{"formula": "Hf12Sn3TcO32", "sg": "C2", "xc": "PBE0", "remark": "the magnetic order is undecided", "max. atomic moment [μB]": 1.80, "saturation magnetisation μ_0M_s [T]": 0.06}
{"formula": "Ti8GeSi7", "sg": "#2", "xc": "DFT (r2SCAN)", "remark": "metallic, and in good metals electrons carry most of the heat", "Debye sound velocity [km s⁻¹]": 5.21, "fastest elastic wave speed in any crystal direction [km s⁻¹]": 8.60, "minimum sound velocity over all directions [km s⁻¹]": 3.91, "characteristic acoustic impedance of the polycrystalline material [MRayl]": 36.2, "minimum lattice thermal conductivity at room temperature (Cahill model) [W/m-K]": 1.25}
{"formula": "(22-1)-oriented Cu8In7GaSe8S8 surface", "sg": "#5", "xc": "DFT (r2SCAN)", "surface energy per unit area [J/m2]": 0.46}
{"formula": "Y4CSe3", "sg": "I4/mmm", "xc": "DFT (r2SCAN)", "degree of elongation of the equilibrium particle shape": 1.18, "flatness of the crystal's equilibrium form": 1, "Wulff area ratio A_{hkl}/A_total for the dominant form [%]": 40, "⟨γ⟩_Wulff [J/m2]": 0.61, "nanoparticle formation energy (size 5 nm) [eV/atom]": -1.526, "particle sphericity from the Wulff construction": 0.84}
{"formula": "WMn3Ni12 intermetallic", "sg": "#229", "xc": "DFT (r2SCAN)", "formation energy from the elements [eV/atom]": -0.16}
{"formula": "tantalum vanadium oxide (TaVO5)", "sg": "#85", "xc": "DFT (r2SCAN)", "bulk modulus B_0 [GPa]": 53}
{"formula": "yttrium zirconium oxide (Y4Zr3O12)", "sg": "#2", "case": "(111) surface plane", "xc": "DFT (r2SCAN)", "surface energy per unit area [J/m2]": 0.99}
{"formula": "Ca3Ru4Ga4 intermetallic", "sg": "#217", "xc": "DFT (r2SCAN)", "volumetric mass density [g/cm³]": 6.02, "formation energy ΔE_cp relative to the most competing phases [meV atom⁻¹]": 14, "cohesive energy per atom [eV/atom]": 4.27, "Fermi-level density of states [per eV per atom]": 0.31}
{"formula": "BaV3O8", "sg": "P21/m", "case": "(10-1) surface", "xc": "r²SCAN+U", "ΔE_ads(H2O) at a metal/metalloid cation site [eV]": -0.81, "ΔE_ads(NH3) at a metal/metalloid cation site [eV]": -0.80, "H2O adsorption energy minus NH3 adsorption energy on a metal/metalloid cation [eV]": -0.01}
{"formula": "strontium gallium germanide (Sr3GaGe3)", "sg": "#12", "case": "(20-1) surface plane", "xc": "RPBE", "H adsorption energy (RPBE) [eV]": 0.00, "E_ads of OH (RPBE) [eV]": -1.37, "energy of adsorption of H minus that of OH using the Hammer–Hansen–Nørskov revised PBE (RPBE) functional [eV]": 1.37}
{"formula": "Zn4Se3S", "sg": "#160", "case": "Ne_{i}", "xc": "the study of a defect (r²SCAN, against HSE06's band edges)", "defect formation enthalpy at mid-gap E_F under the growth conditions most favourable to the defect [eV]": 1.36, "ΔE_f of the interstitial (E_F at mid-gap, μ of the pure element) [eV]": 1.36}
{"formula": "yttrium tin telluride (Y10Sn3Te3)", "sg": "#189", "xc": "DFT (r2SCAN)", "bulk modulus B_0 [GPa]": 64}